DFT results

| crystal | symmetry | case | theory | remark | result |
|---|---|---|---|---|---|
| In5As3Sb2 | No. 12 | - | DFT-PBEsol | - | density of states within about 0.2 eV of the Fermi level 0.564 states/eV per atom |
| BiInAg | No. 216 | (110)-oriented surface, 7.2 Å film | DFT-r2SCAN | doubtful | density of states within about 0.2 eV of the Fermi level 0.495 states/eV per atom |
| W2B (ditungsten boride) | No. 140 | (101)-oriented surface, 5.4 Å film | AM05 | - | density of states within about 0.2 eV of the Fermi level 0.715 states/eV per atom |
| SrPdNiZn | R3m | - | N12 | - | density of states within about 0.2 eV of the Fermi level 0.424 states/eV per atom; mean Fermi velocity 5.850 10⁵ m/s |
| RuNb5 | No. 123 | (110)-oriented surface, 4.5 Å film | HISS | - | density of states within about 0.2 eV of the Fermi level 0.799 states/eV per atom |
| In2Rh | No. 225 | (110)-oriented surface, 11.1 Å film | mBEEF | - | density of states within about 0.2 eV of the Fermi level 0.505 states/eV per atom |
| HfB (hafnium monoboride) | No. 63 | (001)-oriented surface, 8.0 Å film | DFT-r2SCAN | - | density of states within about 0.2 eV of the Fermi level 0.461 states/eV per atom |
| Ga2Zr2Hf | No. 127 | (100)-oriented surface, 3.6 Å film | r²SCAN+SOC | - | density of states within about 0.2 eV of the Fermi level 1.662 states/eV per atom |
| Ga2Ni2Sr | - | film, in (101) orientation,, about 12 Å thick (on the ordered crystal's own axes) | MS-PBEl | - | density of states within about 0.2 eV of the Fermi level 0.543 states/eV per atom |
| Ga2CuLaMg | No. 119 | (100)-oriented surface, 6.4 Å film | r²SCAN+SOC | - | density of states within about 0.2 eV of the Fermi level 0.653 states/eV per atom |
| Ni3PdCo | No. 8 | (010)-oriented surface, 3.8 Å film | DFT-PBEsol | - | density of states within about 0.2 eV of the Fermi level 1.562 states/eV per atom; spin polarisation near the Fermi level -77.43 %; largest spin moment on one atom 2.044 μB |
| In2Ni6N | No. 225 | (111)-oriented surface, 4.3 Å film | DFT (LDA) | - | density of states within about 0.2 eV of the Fermi level 0.930 states/eV per atom |